DFT results

formula & symmetry & case & theory & remark & result & observed \\
\hline
CdZn$_{3}$Be$_{2}$S$_{4}$Te$_{2}$ & P1 & - & r2SCAN+SOC & - & cell volume per atom 21.3 Å^3/atom & - \\
In5As4Sb & R3m & at 0.5 GPa & vdW-DF-C09 & - & cell volume per atom 29.8 Å^3/atom & - \\
AlCl3 (aluminium chloride) & #148 & under 4.5 GPa pressure & vdW-DF2 & without LO-TO splitting & highest phonon wavenumber at q = 0 (without LO–TO splitting) 424 1/cm & - \\
8H-SiC & P63mc & -0.5% biaxial strain in the (0001) plane & r2SCAN & - & a-axis lattice constant 3.063 Å; c 20.15 Å; crystallographic density D$_{x}$ 3.254 g cm⁻³; average nearest-neighbor distance 1.878 Å; minimum distance from Si to its nearest neighbors 1.877 Å; longest Si–X distance (X = first-shell neighbor) 1.892 Å & unstrained SiC (8H, P63mc): a = 3.079, c = 20.147 Å; unstrained SiC (phase not stated): density 3.21 g/cm³ (pore-free) \\
CuBr$_{3}$ (copper bromide) & C2/m & - & r2SCAN+rVV10 & - & average DOS within approximately ±0.2 eV of the Fermi level 1.312 states/eV per atom & - \\
MgRuPdIn intermetallic & F$\bar{4}$3m & -2.4% biaxial strain parallel to (111), zero out-of-plane strain & HSE06 & - & calculated energy band gap 0.00 eV & - \\
CdPtSn$_{2}$O$_{6}$ (cadmium platinum tin oxide) & Cmmm & - & rev-vdW-DF2 & - & cell volume per atom 12.9 Å^3/atom & - \\
TaAg$_{3}$SSe$_{3}$ & R3m & -2.25% equibiaxial strain in (0001) & PBEsol & - & frequency of the lowest Γ-point optical mode (negative values denote imaginary frequencies) 39.81 1/cm; mean clamped-ion dielectric constant 5.736; directionally averaged long-wavelength refractive index 2.395; n$_{e}$ − n$_{o}$ 0.074 & - \\
MgCdSe$_{2}$ (magnesium cadmium selenide) & P$\bar{4}$m2 & -1.2% equibiaxial strain in (001) & LDA & - & strain-induced change in total energy 1.070 meV/atom; mean in-plane stress σ$_{∥}$ (positive = tensile) -0.543 GPa & - \\
YSc2Pt6Pd3 & C2/m & - & PBEsol & - & bulk modulus B$_{0}$ 196 GPa & - \\
Mn2AlB2 MAB phase & Cmmm & - & WC & - & net magnetization 0.15 μB per atom & - \\
MnRuAl intermetallic & P4/nmm & using the MnFeAl cell parameters & r2SCAN & without LO-TO splitting & highest phonon wavenumber at q = 0 (without LO–TO splitting) 425 1/cm & - \\